Computed values

Formula; Symmetry; System; Functional; Calculated smallest direct gap [eV]
HfThCl8; I-4m2; -; DFT-HSE06; 4.692
monoclinic RbTaSCl4; C2, #5; +2% biaxial strain in the (010) plane, other dimensions held; PBEsol+SOC; 2.409
SrGeN2; I-42d; -; DD-PBE0; 4.225
trigonal Ga8TeSe7; P3m1, #156; -0.75% uniaxial strain along [11-20]; B3LYP+SOC; 1.402
C4S6; P21/c; -; DSH; 2.987
trigonal Li2TiN2; P-3m1, #164; -1.2% uniaxial strain along [1-100]; LDA+U; 1.821
Ti2ZrNi4Sb4; I-42m; +3% shear strain between [100] and [001]; WC; 0.996
HfSnO4; Cmmm; +1% biaxial strain in the (001) plane, other dimensions held; DFT-r2SCAN; 2.904